First-principles data

formula & space group & case & functional & result \\
\hline
Mo$_{9}$Si & C2/m, #12 & - & r2SCAN & calculated density 9.69 g/cm3; energy relative to competing phases 94 meV atom⁻¹; atomisation energy per atom 5.57 eV per atom; Fermi-level density of states 0.61 per eV per atom \\
CuCoIn2Se5 & P1 & - & r2SCAN+rVV10 & calculated density 5.98 g/cm3; energy relative to competing phases 36 meV atom⁻¹; atomisation energy per atom 3.60 eV per atom \\
CuGa2VN4 & P-3m1 & - & r2SCAN & calculated density 5.78 g/cm3; energy relative to competing phases 261 meV atom⁻¹; atomisation energy per atom 4.58 eV per atom; Fermi-level density of states 0.34 per eV per atom \\
ScPdB & Pmmm, #47 & - & r2SCAN & calculated density 6.71 g/cm3; energy relative to competing phases 72 meV atom⁻¹; atomisation energy per atom 5.61 eV per atom; Fermi-level density of states 0.37 per eV per atom \\
Ba2CuCoN2 & P21/c & - & r2SCAN & calculated density 5.72 g/cm3; energy relative to competing phases 1 meV atom⁻¹; atomisation energy per atom 4.23 eV per atom; Fermi-level density of states 0.03 per eV per atom \\
Th$_{2}$ZrNbSb$_{2}$ & Immm, #71 & - & r2SCAN & calculated density 9.40 g/cm3; energy relative to competing phases 63 meV atom⁻¹; atomisation energy per atom 5.55 eV per atom; Fermi-level density of states 0.58 per eV per atom \\
BaSc$_{2}$(SeO$_{3}$)$_{4}$ & P$\bar{1}$, #2 & - & r2SCAN+rVV10 & calculated density 4.17 g/cm3; energy relative to competing phases -23 meV atom⁻¹; atomisation energy per atom 4.96 eV per atom \\
Ti$_{3}$Mn$_{3}$Ge$_{2}$Si & P$\bar{6}$2m, #189 & - & r2SCAN & calculated density 5.99 g/cm3; atomisation energy per atom 4.64 eV per atom; Fermi-level density of states 0.42 per eV per atom \\
AlSnTaO$_{6}$ & P321, #150 & - & r2SCAN+rVV10 & calculated density 7.36 g/cm3; energy relative to competing phases 10 meV atom⁻¹ \\
CuMnRh$_{2}$O$_{5}$ & P$\bar{6}$m2, #187 & - & r2SCAN+U & calculated density 6.65 g/cm3 \\
Mn2CoSi3 & P3 & - & r2SCAN & calculated density 6.16 g/cm3; energy relative to competing phases 35 meV atom⁻¹; atomisation energy per atom 4.56 eV per atom; Fermi-level density of states 0.36 per eV per atom \\
ScInSe$_{3}$ & I4mm, #107 & - & r2SCAN+rVV10 & calculated density 5.25 g/cm3; energy relative to competing phases 234 meV atom⁻¹; atomisation energy per atom 4.08 eV per atom \\
CoSc$_{2}$VN$_{4}$ & Cmcm, #63 & - & r2SCAN & calculated density 5.22 g/cm3; energy relative to competing phases 322 meV atom⁻¹; atomisation energy per atom 5.68 eV per atom; Fermi-level density of states 0.28 per eV per atom \\
AgNiPS$_{4}$ & P4$_{2}$/mbc, #135 & - & r2SCAN+rVV10 & calculated density 3.71 g/cm3; energy relative to competing phases 99 meV atom⁻¹; atomisation energy per atom 3.68 eV per atom \\
SrCaScRuO$_{6}$ & P2$_{1}$, #4 & - & r2SCAN & calculated density 5.01 g/cm3; energy relative to competing phases 12 meV atom⁻¹; atomisation energy per atom 5.88 eV per atom \\
Tb$_{2}$FeGa$_{8}$ & P4/mmm, #123 & - & r2SCAN & calculated density 7.80 g/cm3; energy relative to competing phases 20 meV atom⁻¹; Fermi-level density of states 0.32 per eV per atom \\
NiMoO$_{4}$ & P$\bar{4}$2$_{1}$m, #113 & - & r2SCAN+U & calculated density 5.65 g/cm3 \\
W$_{3}$Sn$_{2}$ & P$\bar{3}$m1, #164 & - & r2SCAN & calculated density 11.44 g/cm3; energy relative to competing phases 48 meV atom⁻¹; atomisation energy per atom 6.04 eV per atom; Fermi-level density of states 0.28 per eV per atom \\
Sr$_{2}$Pb$_{2}$MnFeTaWO$_{12}$ & Cc, #9 & - & r2SCAN & calculated density 7.99 g/cm3; energy relative to competing phases 64 meV atom⁻¹; atomisation energy per atom 5.74 eV per atom \\
BaSn2 & P-3m1 & - & r2SCAN & calculated density 5.77 g/cm3; energy relative to competing phases -51 meV atom⁻¹; atomisation energy per atom 3.55 eV per atom; Fermi-level density of states 0.04 per eV per atom \\
NiCuSi$_{2}$ & P$\bar{4}$m2, #115 & no spin & r2SCAN & calculated density 5.89 g/cm3; atomisation energy per atom 4.73 eV per atom; Fermi-level density of states 0.183 per eV per atom \\
NaAuHfO$_{3}$ & C2/m, #12 & - & r2SCAN & calculated density 8.37 g/cm3; energy relative to competing phases 72 meV atom⁻¹; atomisation energy per atom 5.58 eV per atom \\
Ba$_{4}$TiIr$_{2}$O$_{12}$ & P6$_{3}$mc, #186 & - & r2SCAN & calculated density 7.01 g/cm3; energy relative to competing phases 38 meV atom⁻¹; atomisation energy per atom 5.49 eV per atom \\
Ca$_{5}$Au$_{2}$O$_{8}$ & P$\bar{1}$, #2 & no spin & r2SCAN & calculated density 5.52 g/cm3; atomisation energy per atom 4.85 eV per atom \\
MgZrTe$_{3}$ & R$\bar{3}$, #148 & - & r2SCAN+rVV10 & calculated density 5.52 g/cm3; energy relative to competing phases 79 meV atom⁻¹; atomisation energy per atom 4.03 eV per atom \\
TiGa$_{2}$Sn$_{2}$ & Cmmm, #65 & no spin & r2SCAN & calculated density 6.59 g/cm3; atomisation energy per atom 3.53 eV per atom; Fermi-level density of states 0.418 per eV per atom \\
SrAs3 & C2/m & - & r2SCAN & calculated density 5.08 g/cm3; energy relative to competing phases -40 meV atom⁻¹; atomisation energy per atom 3.32 eV per atom; Fermi-level density of states 0.05 per eV per atom \\
Lu2ZrO5 & P21/c & - & r2SCAN & calculated density 8.36 g/cm3; energy relative to competing phases 19 meV atom⁻¹; atomisation energy per atom 7.38 eV per atom \\
Co$_{3}$Ni$_{7}$ & C2/m, #12 & - & r2SCAN & calculated density 9.21 g/cm3; energy relative to competing phases 18 meV atom⁻¹; atomisation energy per atom 4.67 eV per atom; Fermi-level density of states 0.89 per eV per atom \\
Ba$_{3}$Zn$_{3}$N$_{4}$ & P1, #1 & no spin & r2SCAN & calculated density 5.16 g/cm3; atomisation energy per atom 3.38 eV per atom \\
SiTeO$_{5}$ & P$\bar{3}$c1, #165 & - & r2SCAN+rVV10 & calculated density 4.35 g/cm3; energy relative to competing phases 22 meV atom⁻¹; atomisation energy per atom 4.95 eV per atom \\
Au$_{2}$SbSe$_{3}$ & P$\bar{1}$, #2 & no spin & r2SCAN+rVV10 & calculated density 7.88 g/cm3; atomisation energy per atom 3.20 eV per atom \\